Computed values

Crystal  Space group  Method  Result
VMn2B4  #71  DFT (r2SCAN)  ⟨V_Bader⟩(V) 7.9 Å^3; ⟨V_Bader⟩(Mn) 9.0 Å^3; ⟨V_Bader⟩(B) 7.8 Å^3
K3AgMn2Br9  #164  r2SCAN+U+rVV10  ⟨V_Bader⟩(K) 24.3 Å^3; ⟨V_Bader⟩(Ag) 17.3 Å^3; ⟨V_Bader⟩(Mn) 11.4 Å^3; ⟨V_Bader⟩(Br) 36.9 Å^3